DFT results

Al₄GaIn₃N₈ (P1) by BLYP (remark: doubtful: it includes the strain energy of another functional's geometry) → alloy formation enthalpy from the Cm parent compounds GaAlN₂ and InAlN₂ 13.53 meV atom⁻¹